Computed values

According to GGA-PBE, a (11-20) slab of ordered Cd0.2Zn0.8S0.8Se0.2 (space group R3m) (thickness t = 5.9 Å) has an E_vac − E_CBM of 3.81 eV.